First-principles data

HISS gives Rh at the Co position (RhCo) (next to 6 Co, 5 Ni and 1 Pd) in Co₃Ni₄Pd (space group No. 6) (substitution level 1/12) (remark: doubtful: the cells may be in different spin or electronic states, so their differences needn't come from the stated change) a density of states within about 0.4 eV of the Fermi level of 0.263 states/eV per atom, a spin polarisation near the Fermi level of -19.99 %, a net spin moment of the cell of 37.77 μB and a largest spin moment on one atom of 2.288 μB.
optB88-vdW gives a (10-10) thin film of As₂Ba₃BiNa₃ (slab thickness of about 7 Å, indexed in the ordered cell, Ba atoms nearest the surface replaced with Sr) an ionization energy of 2.80 eV.
TM predicts that a 2D form of ordered Sn₀.₆₂₅Ge₀.₃₇₅O (space group No. 25) (1 layer thick) (remark: doubtful) has an electron affinity of 3.48 eV.
r²SCAN+SOC predicts that Ru substituting for Cu (site 2 of 2) in Cu3AsSe4 (space group I-42m) (1 in 12) (remark: doubtful: it includes the strain energy of another functional's geometry) has a substitution energy of 0.87 eV.
mBEEF predicts that ordered HgS₀.₅Te₀.₅ (space group No. 122) (remark: doubtful: it includes the strain energy of another functional's geometry) has a formation energy of -0.19 eV/atom.
HSE06 predicts that the (001) face of As₂HfNi (space group No. 62) (13.0 Å slab) has a work function of 4.85 eV.
GGA-PBEsol gives Mn2FePdNi2 (space group P4mm) an elastic constant C13 of 168.6 GPa, an elastic constant C33 of 230.1 GPa, an elastic constant C44 of 112.1 GPa, a largest spin moment on one atom of 3.545 μB, a Poisson's ratio (Hill average) of 0.326 and a longitudinal speed of sound in a polycrystal of 5.514 km/s.
HSE12s predicts that Cu at the Au position (CuAu) in Au₂BaSn (space group No. 166) (substitution level 1/16) has a density of states within about 0.4 eV of the Fermi level of 0.330 states/eV per atom.